CoIrZrHf (space group F-43m, No. 216) | WC (remark: not the ground state) | net magnetic moment: 0.3 μB per atom
BiLi3O4 (space group P2/c, No. 13) | DFT-HSE06 | mean distance from the Bi site to its 6 nearest neighbours: 2.096 Å
Cu3Lu3SeS5 (space group P31m, No. 157) | PET-OMat-S (machine-learned potential) | elastic constant C44: 29.00 GPa | Poisson's ratio (Hill average): 0.300 | longitudinal speed of sound in a polycrystal: 4.371 km/s | transverse speed of sound in a polycrystal: 2.334 km/s | elastic Debye temperature: 285.6 K
Ag3CoSr4 (space group R-3m, No. 166) | DFT-r2SCAN (remark: not the ground state) | formation energy: 0.0 eV per atom